Task: estimate the DFT (PBEsol) result for monoclinic Fe2As2O7 (space group C2/m, monoclinic) (on the lattice of Fe2P2O7) (remark: without LO-TO splitting).
Answer: highest-frequency Γ mode without LO–TO splitting 901 cm⁻¹

Q: What does HSEsol give for monoclinic ordered AgGaSe0.5Te1.5 (space group C2, monoclinic)?
A: The conduction-band effective mass is 0.10 mₑ.

Q: What does r2SCAN meta-GGA give for cubic AlLa3O (space group Pm-3m, cubic) (+1.12% shear strain between [110] and [001])?
A: The electronic density of states near the Fermi level (within about 0.2 eV) is 0.563 states/eV per atom, the unscreened plasma energy averaged over polarisation directions is 3.851 eV, the (ρλ)_avg over directions is 18.82 10⁻¹⁶ Ω m², the E_strained − E_unstrained is 0.370 meV per atom and the shear stress is 0.413 GPa.

Task: estimate the PET-OMAD-S (machine-learned potential) result for monoclinic Nb2H (space group C2/m, monoclinic).
Answer: compression modulus 167 GPa